DFT results

Within PBEsol, a v$_{V}^{0}$ center in VTa$_2$NbC$_4$ [#25] (32 atoms per supercell) is found to have an electronic density of states near the Fermi level (within about 0.4 eV) of 0.367 states/eV per atom.
Within PBE, a C$_{N}$ center (site 1 of 4) in Hf$_5$ZrN$_6$ [#10] (16.7% C-doped) is found to have an electronic density of states near the Fermi level (within about 0.4 eV) of 0.276 states/eV per atom.
Within PBEsol, a V$_{Ge}^{0}$ center in full-Heusler MnCo$_2$Ge (32 atoms per supercell) is found to have an electronic density of states near the Fermi level (within about 0.4 eV) of 0.554 states/eV per atom, a spin polarisation in the vicinity of the Fermi level of 59.50 %, a total magnetization of the cell of 36.34 Bohr magnetons and a maximum site-projected spin moment of 2.840 Bohr magnetons.
Within r2SCAN, a Bi$_{Sn}$ center in SnSi$_3$ [#11] (1 out of 8) is found to have an electronic density of states near the Fermi level (within about 0.4 eV) of 0.194 states/eV per atom.
Within PBE, Au$_4$Zn$_3$Cd [#166] is found to have an electronic density of states near the Fermi level (within about 0.4 eV) of 0.297 states/eV per atom.
Within GFN1-xTB (tight binding), a Bi$_{Ge}$ center (next to 3 Ge and 1 Si) in Ge$_3$Si$_2$C [#156] (1 out of 12) is found to have an electronic density of states near the Fermi level (within about 0.4 eV) of 0.211 states/eV per atom.
FeCoB [Fmmm] was studied in revPBE, where its electronic density of states near the Fermi level (within about 0.4 eV) equals 0.847 states/eV per atom, its spin polarisation in the vicinity of the Fermi level equals -26.92 % and its maximum site-projected spin moment equals 1.799 Bohr magnetons.
Within r2SCAN, Al2InB3Sb3As3 [Cm] is found to have an electronic density of states near the Fermi level (within about 0.4 eV) of 0.078 states/eV per atom and a ΔH$_{mix}$ relative to Al$_2$InB$_3$Sb$_6$ (Cm) and Al$_2$InB$_3$As$_6$ (Cm) of 90.62 meV per atom.
A Ge$_{Al}$ center in WAl$_{12}$ [#204] (1 out of 24) was studied in rSCAN, where its electronic density of states near the Fermi level (within about 0.4 eV) equals 0.287 states/eV per atom.
An I$_{S}$ center in Li$_2$Mg$_3$As$_2$S [#123] (1 out of 4) was studied in PBE+D3, where its electronic density of states near the Fermi level (within about 0.4 eV) equals 0.161 states/eV per atom.
A Mo$_{Ti}$ center in HfZr$_2$TiSi$_4$ [#6] (1 out of 4) was studied in PBEsol, where its electronic density of states near the Fermi level (within about 0.4 eV) equals 0.367 states/eV per atom.
Zr$_6$CN$_5$ [#164] was studied in TPSS, where its electronic density of states near the Fermi level (within about 0.4 eV) equals 0.302 states/eV per atom.
Within PBEsol, Sn substituting for In in PtIn2 [Fm-3m] (1 in 16) is found to have an electronic density of states near the Fermi level (within about 0.4 eV) of 0.415 states/eV per atom.
Within vdW-DF, Mn$_2$RuGe [#216] (remark: doubtful) is found to have an electronic density of states near the Fermi level (within about 0.4 eV) of 0.509 states/eV per atom and a maximum site-projected spin moment of 2.677 Bohr magnetons.
A Si$_{Ga}$ center in YTi$_2$Ga$_4$ [#139] (6.25% Si-doped) was studied in r2SCAN, where its electronic density of states near the Fermi level (within about 0.4 eV) equals 0.705 states/eV per atom.
As substituting for Ge (site 2 of 6) in SnSiGe2 [Pm] (8.33% As) was studied in PBE, where its electronic density of states near the Fermi level (within about 0.4 eV) equals 0.145 states/eV per atom.
CoNiCu4 [R-3m] was studied in PBEsol, where its electronic density of states near the Fermi level (within about 0.4 eV) equals 1.074 states/eV per atom, its spin polarisation in the vicinity of the Fermi level equals -45.34 % and its maximum site-projected spin moment equals 1.429 Bohr magnetons.
A N$_{O}$ center (site 1 of 8) in MoCr$_3$O$_8$ [#6] (12.5% N-doped) was studied in BLYP, where its electronic density of states near the Fermi level (within about 0.4 eV) equals 0.339 states/eV per atom, its spin polarisation in the vicinity of the Fermi level equals 57.70 %, its total magnetization of the cell equals 6.629 Bohr magnetons and its maximum site-projected spin moment equals 2.458 Bohr magnetons.
Within AM05, a neutral Mo-on-Nb antisite (site 2 of 2) in NbMoN2 [P3m1] (32-atom cell) is found to have an electronic density of states near the Fermi level (within about 0.4 eV) of 0.334 states/eV per atom.
Within r2SCAN, ReW$_2$MoO$_{12}$ [#99] is found to have an electronic density of states near the Fermi level (within about 0.4 eV) of 0.131 states/eV per atom.
A V$_{Ir}^{0}$ center in IrCu [#187] (36 atoms per supercell) was studied in PBEsol, where its electronic density of states near the Fermi level (within about 0.4 eV) equals 1.042 states/eV per atom.
Within rev-vdW-DF2, a N$_{Se}$ center (next to 3 W) in TaWSe$_2$Te$_2$ [#156] (25% N doping, +2% biaxial strain in the (0001) plane) is found to have an electronic density of states near the Fermi level (within about 0.4 eV) of 0.456 states/eV per atom.
tetragonal diiron arsenide was studied in r2SCAN, where its electronic density of states near the Fermi level (within about 0.4 eV) equals 0.577 states/eV per atom, its spin polarisation in the vicinity of the Fermi level equals -36.73 % and its maximum site-projected spin moment equals 2.945 Bohr magnetons. In the lab, it shows an ordered moment of 1.28 μB (for Fe, 290 K, Fe I site).
Bi$_{13}$O$_{20}$ [#197] was studied in rSCAN (remark: doubtful), where its electronic density of states near the Fermi level (within about 0.4 eV) equals 0.085 states/eV per atom.